When a C atom (in C5H13O2Si; bonded to 3 H and O; one of 2 alike) of the adsorbed product of the step O-H* + Si(nPr)(OMe)3 → O-Si(nPr)(OMe)2* + MeOH on a-SiO2 (4.1 OH/nm²) (coverage 0.69 per nm²) is calculated with PBEsol ΔSCF on r²SCAN+rVV10 geometries (remark: not checked against measurements; one small patch, and a learned potential made the glass; the surface is metastable, as it has a lower form; the product may have lower forms), the core-level C 1s binding-energy shift (relative to C bonded to 3 H and O in gaseous Si(nPr)(OMe)3) is 0.19 eV.